DFT results

amorphous ternary oxide containing gallium and zinc in a mole ratio of 5 to 1, O atom (bonded to 2 Ga and 1 Zn; 2.48 Å from the defect) at an O vacancy holding two H (charge +2; as one H on metal and a hydroxyl; the missing O was bonded to 2 Ga and 1 Zn; nearest metals Ga at 1.8 Å, Ga at 2.1 Å, Zn at 2.5 Å, Ga at 2.9 Å and Ga at 3.1 Å) | HSE06 on r²SCAN geometries (remark: such values missed their lab check; a learned potential made the glass) | ¹⁷O QCC (C_Q): 5.47 MHz
polar orthorhombic (Pca21) Hf0.5Zr0.5O2 with Ti on 12.5% of the cation sites, clamped to the polar phase's (111) plane at -2% biaxial strain, in its own lowest orientation, one quasi-random Hf14Zr14Ti4O64 cell | LDA (remark: not checked against measurements) | calculated VBM–CBM gap (counting any defect levels): 3.05 eV
clean AlN(10-10) surface, ordered monolayer of the sulfonic acid C10H5F17O3S (R-SO3H → RSO3* + H*, R = 1H,1H,2H,2H-perfluorodecyl, H* on a surface anion), 3.24 molecules per square nanometre, with 1 in the computational cell | rev-vdW-DF2 (remark: this kind of calculation missed its lab check) | adlayer thickness from the outermost atom of the uncoated surface to that of the adsorbates, disregarding hydrogen: 14.2 Å
Cl-doped amorphous In-Zn-O (one Cl_O, In:Zn = 1:3), O site originally coordinated by three Zn at 1.97, 1.99 and 2.06 Å and one In at 2.22 Å | r2SCAN (remark: a learned potential made the glass; not checked against measurements; one site in one model) | Fermi level, counted upwards from the conduction band minimum, at which the ion takes two electrons and parts into a neutral O vacancy and a distant ion (charge +1): 1.14 eV
amorphous indium gallium zinc oxide with an atomic ratio of In:Ga:Zn = 4:1:1, O atom (neighbours Ga at 1.85 Å (which has 4 O), Zn at 2.00 Å (5 O), In at 2.24 Å (5 O); 2.35 Å from the defect) at an O vacancy with one H 4.0 Å away (charge 0; as H on metal; the missing O was bonded to 3 In and 1 Ga; the metals nearest to the vacant site are In at 1.8 Å, In at 1.9 Å, In at 2.5 Å, In at 3.3 Å and In at 3.4 Å) | LAK on r²SCAN geometries (remark: a learned potential made the glass; it may ionize in a larger cell; this form is never the stable one in HSE06) | s-orbital spin population in the atom's PAW sphere: 0.007 electrons | atomic p spin population (PAW sphere): 0.062 electrons
amorphous indium gallium zinc oxide with an atomic ratio of In:Ga:Zn = 10:1:1, O atom (neighbours In at 2.12 Å (which has 5 O), In at 2.13 Å (6 O), In at 2.22 Å (4 O), In at 2.52 Å (6 O); 3.56 Å from the defect) at an O vacancy holding one H (charge -1; as H on metal; the missing O was bonded to 3 In; nearest metals In at 1.8 Å, In at 2.2 Å, In at 2.2 Å, In at 2.9 Å and In at 3.6 Å) | HSE06 ΔSCF on r²SCAN geometries (remark: not checked against measurements; a learned potential made the glass; it may ionize in a larger cell; metals trap two of the electrons, and in HSE06 such forms are almost never as stable as charge +1; without the cell's charged background, about 0.2 eV higher per unit of positive charge) | oxygen 1s core-level binding energy minus its mean value in the film without defects: -0.71 eV
monoclinic hafnium oxide (space group P2_1/c), interstitial H adjacent to Hf-site Y (H_i–Y_Hf), total magnetic moment 1 μB for q = +1 and 0 μB for q = 0 | HSE06 (remark: the host itself traps this carrier about as well) | (+1/0) thermodynamic transition level above the valence band edge: 0.29 eV | (+1/0) thermodynamic transition level below the conduction band edge: 5.43 eV
amorphous indium gallium zinc oxide with an atomic ratio of In:Ga:Zn = 5:1:3, In atom (neighbours O at 2.01, 2.09, 2.13, 2.14 and 2.32 Å; nearest metal In at 3.13 Å; 2.61 Å from the defect) at interstitial H (charge +1; as a hydroxyl; nearest metals Zn at 2.6 Å, In at 2.6 Å, In at 2.7 Å, In at 2.7 Å and In at 2.8 Å) | LAK ΔSCF on r²SCAN geometries (remark: not checked against measurements; a learned potential made the glass; without the cell's charged background, about 0.2 eV higher per unit of positive charge) | indium 3d core-level binding energy minus its mean value in the film without defects: 0.18 eV
Ge4Se3S (space group P-1), interstitial W (W_i), atomically ordered alloy, growth limit most favourable to defect formation, tungsten chemical potential of -1.54 eV measured from the element | r²SCAN+rVV10 with HSE06 band edges (remark: a lower state may be missing; not checked against measurements) | ΔEf(q = +4) with the Fermi energy at the VBM: 3.07 eV | ΔEf(q = +3) with the Fermi energy at the VBM: 3.25 eV | ΔEf(q = +2) with the Fermi energy at the VBM: 3.63 eV | ΔEf(q = +1) with the Fermi energy at the VBM: 4.15 eV | ΔEf(q = 0) with the Fermi energy at the VBM: 4.77 eV | ΔEf(q = -1) with the Fermi energy at the VBM: 5.79 eV
the aqueous cleavage of the Si-Ge bond of Si(GeH3)(OH)2-GeH3 (a cluster model of SiGe) by HF, 4 further explicit waters, etchant at 1 mol/L, associative path | r²SCAN-D4/SMD//B3LYP-D4 (remark: this method missed its lab check) | ΔG of the reactant complex vs. separated reactants (25 °C): 14.9 kJ/mol | free energy of TS1 with respect to the isolated reactants at 25 °C (Si–F formation with 3 H transfers): 44.7 kJ/mol | ΔG of the first intermediate (adduct) vs. separated reactants at 25 °C: 37.3 kJ/mol | ΔG(isolated reactants → transition state 2) for cleavage of the Si–Ge bond at 25 °C: 43.3 kJ/mol | free energy of intermediate 2, with the bond cleaved and a new group on the centre, relative to the isolated reactants at 25 °C: 26.5 kJ/mol | Gibbs free energy change from the separated reactants to the product complex at 25 °C: -91.2 kJ/mol
CH3CCH* dissociation to CH3CC* + H* on the Ti5Si3(0001) surface exposing both Si and Ti | harmonic transition-state theory on optB88-vdW//rev-vdW-DF2 (remark: the same calculation in rev-vdW-DF2 missed its lab check on barriers; the program warned about an electronic state) | log10 of the forward rate constant in s⁻¹ at 200 °C: 2.7 | log10 of the forward rate constant in s⁻¹ at 300 °C: 4.7 | log10 of the forward rate constant in s⁻¹ at 400 °C: 6.1 | log10 of the reverse reaction rate per site in s⁻¹ at unit coverages and 300 °C: -1.5 | reactive sticking coefficient at 300 °C (log10): 0.0
inverse spinel zinc orthostannate (space group P4_122), Sn-site Ba (Ba_Sn) | DD-RSH-CAM | shortest Ba–O bond length, q = +4: 2.52 Å | Δr(Ba) from the lattice site, q = +4: 1.68 Å | shortest Ba–O bond length, q = +3: 2.49 Å | Δr(Ba) from the lattice site, q = +3: 1.09 Å | shortest Ba–O bond length, q = +2: 2.50 Å | Δr(Ba) from the lattice site, q = +2: 1.64 Å
monoclinic zirconia, Zr-site Ta adjacent to Zr-site Sc (Ta_Zr–Sc_Zr), charge -1, spin 1/2, about C1 symmetry, nucleus: Zr with 7 O at 2.05 to 2.28 Å, 3.45 Å from the atom with the most spin | r²SCAN on HSE06 geometries (remark: hardly checked against measurements for such a metal; the isotropic part is numerically unsure by about 3 MHz; the isotropic part lacks core polarization; in a test radical the isotropic part was over 25% off the all-electron value) | isotropic ⁹¹Zr HFCC: -9.89 MHz
diamond-cubic germanium, P on a lattice site adjacent to Bi on a lattice site (P_Ge–Bi_Ge), total magnetic moment 1 μB for q = +1 and 0 μB for q = 0 | HISS (remark: one charge is never the lowest (negative U); it has rearranged away from the named sites; one vibration describes it poorly; such values missed their lab check) | Huang-Rhys parameter for charge state +1, from the relaxed geometry of charge state 0: 41 | ħΩ (charge +1, +1/0 configuration coordinate): 17 meV | Huang-Rhys parameter for charge state 0, from the relaxed geometry of charge state +1: 26 | ħΩ (charge 0, +1/0 configuration coordinate): 16 meV | full width at half maximum of the emission band at 0 K for electron capture at charge +1: 0.09 eV
Br-for-H exchanged 4H-SiC(000-1) (9.2 per nm²) starting from one H on every top C, removal of one surface atom as SiBr4(g), surface unit cell of 0.98 nm² | r²SCAN+rVV10 (remark: not checked against measurements; a rebuilt layer, which a real surface needn't reach; an upper bound; on the hexagonally stacked one of this polytype's two terraces) | energy required for removal at the least strongly held site found, any ligands being taken from the surface: 4.26 eV
B/P co-doped amorphous silica (3 B and 2 P per 14 Si, Si28B6P4O75 supercell), reaction Si-O + H2S → Si-SH + H-O of one molecule with one Si-O bond, averaged over 3 representative bonds | PBE0-D3(BJ) on r²SCAN+rVV10 geometries (remark: the same calculation in r2SCAN+rVV10 missed its lab check on reaction energies; the glass is a bond-switching model) | energy of reaction from the separated gas molecule and glass, negative when energetically favored: 1.34 eV
single Ni atom adsorbed on clean TiC(100) | r²SCAN+rVV10 | minimum adatom–C distance at the TS of the lowest-barrier hop: 1.80 Å | height above the topmost atom of the clean surface at the saddle point of the lowest-barrier hop: 1.60 Å | net Bader charge at the saddle point of the lowest-energy hopping path: 0.04 e | absolute value of the Hirshfeld-projected spin moment on the adatom, easiest-hop TS: 0.00 μ_B
a shorted capacitor of polar (Pca21) Hf0.5Zr0.5O2 (001) between W(110) electrodes, 8 cation planes thick, ordered alloy, bcc W strained to fit the film, abrupt single-domain model, polarization counted from cubic fluorite, with Ti in place of all the outermost cations at its top interface, at the bottom electrode | r²SCAN+rVV10 (remark: this method missed its lab check; includes any change in the interface's bonding) | change in electron Schottky barrier height on polarization reversal (P away from minus toward the electrode): -0.49 eV | effective screening length: -0.036 Å
aqueous oxidation of the Si-Sb bond of SiH2(OH)-SbH2 (a cluster model of antimony-doped silicon) by H2O2 with F⁻, +3 explicit H2O, [preassociated etchant] = 1 M, stepwise oxidation | ωB97M-V/SMD//B3LYP-D4 (remark: this method missed its lab check) | ΔG at 25 °C from the separated reactants to the first transition state (Si–O bond formation with hydrogen transfer): 47.9 kJ/mol | ΔG of the first intermediate (adduct) vs. separated reactants at 25 °C: 43.3 kJ/mol | free energy of intermediate 2, with the bond cleaved and a new group on the centre, relative to the isolated reactants at 25 °C: 26.0 kJ/mol | Gibbs energy of the third transition state relative to the separated reactants (Sb-O forms, O-O breaks and 3 H transfers, 25 °C): 68.6 kJ/mol | Gibbs free energy change from the separated reactants to the product complex at 25 °C: -409.6 kJ/mol
amorphous indium gallium zinc oxide with an atomic ratio of In:Ga:Zn = 1:1:4, O atom (bonded to 3 In and 1 Zn; 3.11 Å from the defect) at an O vacancy with one H 4.2 Å away (charge -1; as H on metal; the missing O was bonded to 4 Zn; the metals nearest to the vacant site are Zn at 1.5 Å, Zn at 1.7 Å, In at 2.1 Å, Zn at 2.7 Å and Zn at 3.3 Å) | r2SCAN (remark: such values missed their lab check; a learned potential made the glass; it may ionize in a larger cell; metals trap two of the electrons, and in HSE06 such forms are almost never as stable as charge +1) | ¹⁷O QCC (C_Q): -2.23 MHz | asymmetry parameter η of the electric field gradient tensor: 0.39
bare (111) slab of bixbyite-phase In2O3, surface O atom (bonded to 2 In, and to Ti of the adsorbate; 0.1 Å below the adsorbate-free surface's top heavy atom) beside reacted TiCl4 (split into Cl3Ti (on In and O) and Cl (on In)), at a coverage of 0.56/nm² | r²SCAN on r²SCAN+rVV10 geometries (remark: other products may be lower) | Bader effective charge of oxygen in the ground state: -1.17 e | atoms-in-molecules (AIM) charge on O with the core vacancy present and its charge counted: -0.77 e
amorphous indium gallium zinc oxide with an atomic ratio of In:Ga:Zn = 2:3:1, Ga atom (bonded to 4 O; 3.06 Å from the defect) at an O vacancy holding two H (charge 0; as two H on metals; the missing O was bonded to 1 In, 2 Ga and 1 Zn; nearest metals Ga at 2.0 Å, Ga at 2.2 Å, In at 2.3 Å, Zn at 2.8 Å and Ga at 3.4 Å) | r2SCAN (remark: such values missed their lab check; a learned potential made the glass) | ⁷¹Ga quadrupolar coupling constant C_Q: -14.2 MHz | asymmetry parameter η of the electric field gradient tensor: 0.55
InN(000-1) surface with hydrogen adatoms, reaction SiH4(g) + H* → SiH3* + H2(g) (exchange with a surface group; the molecule's H atom bonds to the surface group's H atom, and the rest of the molecule stays on the surface) at a surface N atom, θ(H) = 3/4, in-plane cell area 1.30 nm² | r²SCAN+rVV10 (remark: not checked against measurements) | adsorption energy of the reactant before it reacts (negative values mean binding): -0.66 eV | reaction energy from separated reactants to separated products: -0.42 eV | E(adsorbed products) − E(separated reactants), before desorption: -0.51 eV | desorption energy of the gas-phase product: 0.10 eV
adsorbate-free Rh(111), C atom (bonded to H and 2 C, and to Rh of the surface; one of 3 alike) of intact adsorbed Ru(EtCp)2, at a coverage of 1.01/nm² | RPBE ΔSCF on r²SCAN+rVV10 geometries (remark: its lab check passed, but had no case like this; partly dissociated, with a bond stretched by over 18%) | C 1s BE (vs. EF, one-point calibration to experiment): 284.16 eV